DFT results

MoSi3C4 [Amm2], at 6 GPa / M06-SX / computed E_g 0.00 eV
delafossite CuInO2 [R-3m] / r²SCAN+rVV10 (remark: doubtful) / directionally averaged hole effective mass (harmonic mean) 3.207 m0
VPd6In [P4/mmm, tetragonal], at 5 GPa / r2SCAN / atomic volume 14.8 A^3/atom
ordered Hf1.5Zr0.5SiTe [P3m1, trigonal] / PBEsol / atomic volume 21.0 A^3/atom
YScSe [P4/nmm, tetragonal], +1.6% biaxial strain in the (001) plane / r2SCAN / a-axis lattice constant 4.107 Å / c 7.972 Å / density ρ 5.257 g/cm^3 / mean nearest-neighbour (NN) spacing 2.939 Å / shortest bond length from Sc to its first coordination sphere 2.898 Å / d_max from Sc to its first coordination shell 2.904 Å
Ta5VRhNi [P1, triclinic], P1 order with 58% unlike pairs / optPBE-vdW / DOS within ~0.4 eV of E_F 0.959 states/eV per atom
Ca2TiGeO6 [I4/m, tetragonal] / LDA / E_form -3.13 eV per atom
ordered Sn2.5Ge0.5C2 [Cm, monoclinic] / r2SCAN / atomic volume 17.9 A^3/atom